Simulation summary

Compound & Symmetry & Case & Functional & Result & measured \\
\hline
L12 Rh$_{3}$Ti & - & -1.5% uniaxial deformation along [001] & DFT-r2SCAN & theoretical E$_{g}$ 0.00 eV & unstrained Rh3Ti (Pm-3m): band gap 0 eV (a metal, no gap) \\
CaBa$_{4}$Se$_{5}$ & R$\bar{3}$m & - & r2SCANh & theoretical E$_{g}$ 2.83 eV & - \\
GeSiC2 & R3m & at 20 GPa & PET-OMat-S (machine-learned potential) & mean atomic volume 10.7 Å^3/atom & - \\
IrTi$_{4}$ & I4/m & - & DFT-HSE06 & ΔE$_{f}$ -0.49 eV atom⁻¹ & - \\